RbCu2S3 in C2/m | r2SCANh | theoretical least direct gap: 1.53 eV | theoretical band gap with spin-orbit coupling: 1.40 eV | density: 3.35 g/cm³ | energy above competing phases: 132 meV/atom
Ca7CuPt2O12 in C2 | DFT-HSE06 | theoretical least direct gap: 3.18 eV | theoretical band gap with spin-orbit coupling: 3.11 eV
ordered Mg0.5Zn0.5SiP2 in #82 | DFT-HSE06 | theoretical least direct gap: 2.01 eV | density: 2.80 g/cm³ | energy above competing phases: 13 meV/atom
gunningite (ZnSO4·H2O) | DFT-HSE06 | theoretical least direct gap: 6.71 eV
BeO4Y2 in #62 | DFT-HSE06 | theoretical least direct gap: 5.80 eV | theoretical band gap with spin-orbit coupling: 5.80 eV | density: 4.59 g/cm³ | energy above competing phases: 27 meV/atom
GaNaSe2 in #140 | DFT-HSE06 | theoretical least direct gap: 2.76 eV
Na2O4Te in #60 | DFT-HSE06 | theoretical least direct gap: 3.89 eV | theoretical band gap with spin-orbit coupling: 3.90 eV
BeCu2S4Sn in #82 | DFT-r2SCAN | theoretical least direct gap: 0.86 eV